DFT results

Formula & System & Method & Remark & Core-level Ir 4f7/2 binding energy (from the Fermi level, calibrated to one measured line) [eV] & Core-level Ir 4f7/2 binding-energy shift (relative to the substrate's own line) [eV] & Initial-state part of the Ir 4f7/2 shift (relative to the substrate's own line) [eV] & Final-state (screening) part of the Ir 4f7/2 shift (relative to the substrate's own line) [eV] \\
\hline
(2×2)-O_fcc/Ir(111) at θ_O = 0.25 & surface Ir atom (bonded to 9 Ir, and to O of the adsorbate; 1.2 Å below the adsorbate-free surface's top heavy atom; one of 2 alike) beside reacted O3 (split into O2 (on Ir) and O (on Ir)), coverage 0.98 per nm² & r²SCAN ΔSCF on r²SCAN+rVV10 geometries & other products may be lower & 60.47 & -0.33 & -0.36 & 0.03 \\